Calculated properties

BaSrCa$_2$Te$_8$ in P422; r²SCAN; formation energy from the elements: -1.30 eV/atom
LaAlGa$_2$O$_6$ in R$\bar{3}$; MACE-MPA-0 (machine-learned potential); formation energy from the elements: -2.68 eV/atom
PbSn$_2$Se$_2$Te in Cmc2$_1$; LDA (remark: doubtful: it includes the strain energy of another functional's geometry); formation energy from the elements: -0.41 eV/atom
BeCu$_2$SiTeSe$_3$ in P1; BEEF-vdW (remark: doubtful: it includes the strain energy of another functional's geometry); formation energy from the elements: -0.31 eV/atom